Simulation summary

Pb2MgS2Se (P-3m1) by r2SCAN+rVV10 → volume 24.1 Å³ per atom
TiWVN3 (Imm2) by r²SCAN → volume 9.5 Å³ per atom
Ba2RuNbO6 (P4/mmm, tetragonal), (001) biaxial strain, ε = +2% by PBE → magnetic moment 0.14 μB per atom
Li2Pt (P6/mmm, hexagonal) by PBEsol → density of states within about 0.2 eV of the Fermi level 0.235 states/eV per atom, mean Fermi velocity 8.015 10⁵ m/s
Al2SbAs (P-4m2) by PET-MAD-S 1.6 (machine-learned potential) → volume 26.1 Å³ per atom
HfWO5 (Pmn21), at 4 GPa by TPSS → theoretical band gap 0.87 eV
ZrSnS4, 2D form by HSE06 → theoretical band gap 1.09 eV
BaRhFeO4 (Pmmn, orthorhombic) by PBE+U → lattice constant a 6.205 Å, lattice constant b 12.30 Å, lattice constant c 5.317 Å
WMoS4 (P-6m2, hexagonal), +2.4% [11-20] uniaxial strain, lateral dimensions fixed by PBE+D3(BJ) → mean distance to the nearest neighbour 2.401 Å, shortest distance from S to its first shell of neighbours 2.397 Å, longest distance from S to its first shell of neighbours 2.420 Å
Hf4ZrSe10 (P-3m1), +1.2% biaxial strain in the (0001) plane by MACE-MPA-0+D3(BJ) (machine-learned potential) → volume 24.5 Å³ per atom
Fe3SnGe (R3m) by MACE-MPA-0 (machine-learned potential) → bulk modulus 87 GPa
MgTiOs2C4 (P4mm) by PET-OMat-S (machine-learned potential) → formation energy 0.45 eV per atom